{"formula": "CeNiB4", "sg": "I4/mmm", "xc": "r2SCAN meta-GGA", "remark": "metallic, and in good metals electrons carry most of the heat", "Pugh ratio (K/G)": 1.27, "P-wave velocity VP [km/s]": 7.90, "shear sound velocity [km/s]": 4.89, "Debye-averaged speed of sound [km/s]": 5.40, "θD [K]": 738, "lower limit of lattice thermal conductivity [W m-1 K-1]": 2.1}
{"formula": "HgP2", "sg": "Pna21", "xc": "r2SCAN meta-GGA", "Pugh ratio (K/G)": 1.91, "P-wave velocity VP [km/s]": 4.11, "shear sound velocity [km/s]": 2.28, "Debye-averaged speed of sound [km/s]": 2.54, "θD [K]": 265, "lower limit of lattice thermal conductivity [W m-1 K-1]": 0.59}
{"formula": "ScPd6Al5", "sg": "Cmmm", "xc": "r2SCAN meta-GGA", "remark": "metallic, and in good metals electrons carry most of the heat", "Pugh ratio (K/G)": 3.14, "P-wave velocity VP [km/s]": 5.45, "shear sound velocity [km/s]": 2.58, "Debye-averaged speed of sound [km/s]": 2.90, "θD [K]": 352, "lower limit of lattice thermal conductivity [W m-1 K-1]": 0.98}
{"formula": "VFe", "sg": "Pm-3m", "xc": "r2SCAN meta-GGA", "remark": "metallic, and in good metals electrons carry most of the heat", "Pugh ratio (K/G)": 1.14, "P-wave velocity VP [km/s]": 5.77, "shear sound velocity [km/s]": 3.67, "Debye-averaged speed of sound [km/s]": 4.04, "θD [K]": 516, "lower limit of lattice thermal conductivity [W m-1 K-1]": 1.3}
{"formula": "tetragonal Nb21S8", "sg": "I4/m, tetragonal", "xc": "r2SCAN meta-GGA", "remark": "metallic, and in good metals electrons carry most of the heat", "Pugh ratio (K/G)": 2.33, "P-wave velocity VP [km/s]": 6.28, "shear sound velocity [km/s]": 3.28, "Debye-averaged speed of sound [km/s]": 3.67, "θD [K]": 429, "lower limit of lattice thermal conductivity [W m-1 K-1]": 1.1}
{"formula": "rhombohedral Ge3S12Sm4", "sg": "R3c, rhombohedral", "xc": "r2SCAN meta-GGA", "Pugh ratio (K/G)": 4.28, "P-wave velocity VP [km/s]": 3.99, "shear sound velocity [km/s]": 1.69, "Debye-averaged speed of sound [km/s]": 1.91, "θD [K]": 201, "lower limit of lattice thermal conductivity [W m-1 K-1]": 0.52}
{"formula": "tetragonal Pd7Ta", "sg": "I4/mmm, tetragonal", "xc": "r2SCAN meta-GGA", "remark": "metallic, and in good metals electrons carry most of the heat", "Pugh ratio (K/G)": 2.53, "P-wave velocity VP [km/s]": 4.88, "shear sound velocity [km/s]": 2.48, "Debye-averaged speed of sound [km/s]": 2.78, "θD [K]": 335, "lower limit of lattice thermal conductivity [W m-1 K-1]": 0.90}
{"formula": "tetragonal CGa2Ti6", "sg": "P4/mmm, tetragonal", "xc": "r2SCAN meta-GGA", "remark": "metallic, and in good metals electrons carry most of the heat", "Pugh ratio (K/G)": 1.68, "P-wave velocity VP [km/s]": 6.77, "shear sound velocity [km/s]": 3.90, "Debye-averaged speed of sound [km/s]": 4.33, "θD [K]": 520, "lower limit of lattice thermal conductivity [W m-1 K-1]": 1.3}